First-principles data

Task: estimate the PBE+D3 result for In3Ga5TeSe7 (Cm).
Answer: m<sub>h</sub>* (harmonic average over directions) 0.150 m_0

Task: estimate the PBEsol result for HfSi<sub>2</sub>N<sub>4</sub> (#74) (remark: doubtful).
Answer: m<sub>h</sub>* (harmonic average over directions) 0.672 m_0

Q: What does PBE give for SnZr2SiO8 (Cmm2)?
A: The m<sub>h</sub>* (harmonic average over directions) is 2.083 m_0.

Task: estimate the r2SCAN result for SnGe<sub>4</sub>Si<sub>7</sub> (#8) (+1.5% uniaxial strain along [010]).
Answer: m<sub>h</sub>* (harmonic average over directions) 0.165 m_0, strain energy 2.255 meV atom⁻¹ and uniaxial stress (tension positive) 2.168 GPa

Task: estimate the PBE+rVV10L result for hafnium(IV) silicate (#216) (remark: doubtful).
Answer: m<sub>h</sub>* (harmonic average over directions) 1.957 m_0

Task: estimate the r2SCAN result for GaB<sub>4</sub>N<sub>5</sub> (#160) (+2% biaxial strain in the (10-10) plane, other dimensions held).
Answer: m<sub>h</sub>* (harmonic average over directions) 0.867 m_0, strain energy 13.82 meV atom⁻¹ and avg. in-plane stress (+ = tension) 15.97 GPa

Task: estimate the PBE result for Ba<sub>2</sub>ScTaO<sub>6</sub> (barium scandium tantalum oxide) (#25) (-3% biaxial strain in the (010) plane).
Answer: m<sub>h</sub>* (harmonic average over directions) 1.580 m_0

Q: What does PBE give for GaAlP2 (P3m1) (+1% uniaxial strain along [0001], other dimensions held)?
A: The m<sub>h</sub>* (harmonic average over directions) is 0.304 m_0, the strain energy is 1.104 meV atom⁻¹ and the uniaxial stress (tension positive) is 1.681 GPa.

Q: What does PBEsol give for TiSiC<sub>2</sub> (#186) (-3% biaxial strain in the (0001) plane, other dimensions held)?
A: The m<sub>h</sub>* (harmonic average over directions) is 0.379 m_0, the strain energy is 32.52 meV atom⁻¹ and the avg. in-plane stress (+ = tension) is -15.87 GPa.

Task: estimate the PBEsol result for In<sub>3</sub>Ga<sub>2</sub>P<sub>5</sub> (indium gallium phosphide) (#160) (-3% biaxial strain in the (0001) plane).
Answer: m<sub>h</sub>* (harmonic average over directions) 0.179 m_0, strain energy 20.98 meV atom⁻¹ and avg. in-plane stress (+ = tension) -4.947 GPa

Q: What does PBE give for GaAlAs<sub>2</sub> (gallium aluminum arsenide) (#156) (+1.5% biaxial strain in the (0001) plane, other dimensions held)?
A: The m<sub>h</sub>* (harmonic average over directions) is 0.150 m_0.

Task: estimate the r2SCAN result for SnSi<sub>6</sub>C<sub>7</sub> (#160) (-2% biaxial strain in the (0001) plane).
Answer: m<sub>h</sub>* (harmonic average over directions) 0.599 m_0, strain energy 16.17 meV atom⁻¹ and avg. in-plane stress (+ = tension) -12.00 GPa